Calculated properties

thermal ALD of NiSi on Ni/Si-terminated NiSi(111) from NiCp(NO), then SiH4, then H2, doses: 10 Pa for 2 s then 100 Pa for 10 s then 100 Pa for 10 s, with 5 s purges / a mean-field microkinetic model on RPBE//rev-vdW-DF2 (worse than guessing on published processes) (remark: this model missed its lab check; the model has no sink for the precursor's carbon, so any that stays limits growth; saturation is unsure, as dense layers rebuild the surface; self-limited growth, off the film's composition, with solid SiC favoured; not yet steady) / net Ni gain per ALD cycle at a substrate temperature of 400 °C: 0.18 atoms/nm² / net Si gain per ALD cycle at a substrate temperature of 400 °C: 0.40 atoms/nm²
thermal ALD of Ni2Si on Ni-terminated δ-Ni2Si(100) (axes b < a < c) from Ni(iPr-dad)2, then SiH3Cl, doses: 10 Pa for 2 s then 100 Pa for 10 s, with 5 s purges, iPr-dad: 1,4-diisopropyl-1,4-diazabutadiene / a mean-field microkinetic model on rev-vdW-DF2 (worse than guessing on published processes) (remark: this model missed its lab check; growth from the precursor alone may be false; the model has no sink for the precursor's carbon, so any that stays limits growth; some by-products' volatility is assumed; saturation is unsure, as dense layers rebuild the surface; self-limited growth, with solid C favoured; not yet steady) / net Ni gain per ALD cycle at a substrate temperature of 200 °C: 0.15 atoms/nm² / net Si gain per ALD cycle at a substrate temperature of 200 °C: 0.091 atoms/nm²
thermal ALD of NiSi2 on Si-terminated NiSi2(111) from Ni(dmap)2, then SiH3N(CH3)2, doses: 10 Pa for 2 s then 100 Pa for 10 s, with 5 s purges, dmap: 1-dimethylamino-2-propoxide / a mean-field microkinetic model on rev-vdW-DF2 (worse than guessing on published processes) (remark: this model missed its lab check; growth from the precursor alone may be false; the model has no sink for the precursor's carbon, so any that stays limits growth; saturation is unsure, as dense layers rebuild the surface; no growth of NiSi2, with solid SiO2 favoured; that may be false, as this functional puts deposition too far uphill) / net Ni gain per ALD cycle at a substrate temperature of 200 °C: 0.00 atoms/nm² / net Si gain per ALD cycle at a substrate temperature of 200 °C: 0.00 atoms/nm² / net Ni gain per ALD cycle at a substrate temperature of 300 °C: 0.00 atoms/nm² / net Si gain per ALD cycle at a substrate temperature of 300 °C: 0.00 atoms/nm² / net Ni gain per ALD cycle at a substrate temperature of 400 °C: 0.00 atoms/nm² / net Si gain per ALD cycle at a substrate temperature of 400 °C: 0.00 atoms/nm²